DFT results

[r2SCAN with HSE06 band edges] LaSn3/AlP(110) (remark: this method failed its lab check): Schottky barrier height for electrons = 0.93 eV, Schottky barrier height for holes = 1.33 eV
[r2SCAN+rVV10] ScPt3(111) on TaS2(0001): work of separation = 2.21 J/m2, d_min (film–substrate) = 2.37 Å, contact potential = -1.29 eV
[dielectric-dependent PBE0] a-Be0.5Ta0.5O1.5N0.17 in contact with GaN (remark: a learned potential made the glass): computed Eg (insulator) = 5.302 eV
[r2SCAN+rVV10 with HSE06 band edges] TiNiSn(110) contacted by Nb3Te(110) (remark: this method failed a lab check: a barrier's change between two metals on one substrate): Schottky barrier height for electrons = 0.11 eV, Schottky barrier height for holes = 0.48 eV
[r2SCAN+rVV10] TiRu(110) on NdHg(110): work of separation = 2.87 J/m2, d_min (film–substrate) = 2.67 Å, contact potential = 1.09 eV
[dielectric-dependent PBE0] amorphous Al0.7Ti0.3O1.65 on GaN (remark: a learned potential made the glass): computed Eg (insulator) = 6.060 eV
[r2SCAN+rVV10] SmRh(110) on PbS(110) (remark: this method failed a lab check: work of separation): work of separation = 1.78 J/m2
[r2SCAN+rVV10 with HSE06 band edges] Fm-3m Ni(110) on P63/mmc MoTe2(0001) (remark: this method failed a lab check: a barrier's change between two metals on one substrate): Schottky barrier height for electrons = 0.46 eV, Schottky barrier height for holes = 0.75 eV [measured: Ni on MoTe2: Schottky barrier for electrons = 100 meV (exfoliated channel, flat-band condition, thermionic emission), Schottky barrier for holes = 0.47 eV (9 nm thick flake, FET transfer characteristics)]
[r2SCAN+rVV10] cubic HfO2(110) on BiGaO3(001): work of separation = 1.82 J/m2, d_min (film–substrate) = 1.88 Å, dipole-induced potential shift at the interface = -0.84 eV
[r2SCAN+rVV10] V2O5(001) on BP(111)B: work of separation = 1.53 J/m2, d_min (film–substrate) = 1.32 Å, dipole-induced potential shift at the interface = 2.14 eV
[r2SCAN] crystalline Ti3HfC4 gate on a-ZrO2 (remark: a learned potential made the glass): separated-electrode WF = 4.205 eV, rigid work of separation = 1.912 J/m2
[r2SCAN] crystalline RuTi on amorphous Al2O3 with 7 O/nm² between them (remark: a learned potential made the glass; this method failed its lab check): metal gate effective work function = 4.393 eV
[r2SCAN+rVV10 with HSE06 band edges] W(110)/Ca-terminated CaZrO3(010): Schottky barrier height for electrons = 1.24 eV
[a dielectric-dependent hybrid+SOC] junction between β-(AlxGa1−x)2O3 (x = 0.375) and β-Al0.25In0.5Ga1.25O3 on β-Ga2O3(010) (remark: this method failed a lab check: barrier for holes): hole barrier from β-Al0.75Ga1.25O3 into β-Al0.25In0.5Ga1.25O3 = -0.100 eV
[r2SCAN] Sc3CoC4 on InAlAs2(110): interface energy per unit area = 0.33 J/m2
[r2SCAN+rVV10 with HSE06 band edges] film of MgI2(01-11) on MnF2(100): hole barrier from MgI2 into MnF2 = 0.63 eV, electron barrier from MnF2 into MgI2 = -0.05 eV
[r2SCAN+rVV10] BeSiN2(010) on Ca3BiN(110): work of separation = 0.89 J/m2, d_min (film–substrate) = 2.42 Å, dipole-induced potential shift at the interface = 2.21 eV
[r2SCAN+rVV10] Ir(111)/CoSi2(111) (remark: this method failed its lab check): work of separation = 4.45 J/m2, W_adh (upper limit 2 × metal surface energy) = 4.45 J/m2, θc = 58 degrees
[r2SCAN with HSE06 band edges] NiZn/CdZnTe2(001) (remark: this method failed its lab check): Schottky barrier height for electrons = 0.64 eV, Schottky barrier height for holes = 0.83 eV
[r2SCAN+rVV10 with HSE06 band edges] film of MgGeP2(001) on AlInP2(001) [zincblende (100)], coincidence cell 2 (remark: not checked against measurements): hole barrier from MgGeP2 into AlInP2 = 0.02 eV, electron barrier from AlInP2 into MgGeP2 = -0.08 eV
[r2SCAN+rVV10 with HSE06 band edges] film of LuVO4(100) on BeS(111)B: hole barrier from LuVO4 into BeS = -3.45 eV, electron barrier from BeS into LuVO4 = -3.11 eV
[r2SCAN+rVV10] P-6m2 NbN(10-10) on Cmc21 Mg2PN3(100) (remark: this method failed a lab check: work of separation): work of separation = 0.75 J/m2
[HSE06+SOC] junction between Si1−xGex (x = 0.15625) and Si1−xSnx (x = 0.03125) on Si0.75Ge0.25(110): electron barrier from Si0.84375Ge0.15625 into Si0.96875Sn0.03125 = -0.046 eV, hole barrier from Si0.84375Ge0.15625 into Si0.96875Sn0.03125 = 0.024 eV, computed band gap Eg of Si0.84375Ge0.15625 = 1.053 eV, computed band gap Eg of Si0.96875Sn0.03125 = 1.030 eV
[r2SCAN+rVV10 with HSE06 band edges] film of AlInP2(112) [zincblende (110)] on ZnSiAs2(110), coincidence cell 3 (remark: not checked against measurements): hole barrier from AlInP2 into ZnSiAs2 = -0.52 eV, electron barrier from ZnSiAs2 into AlInP2 = -0.03 eV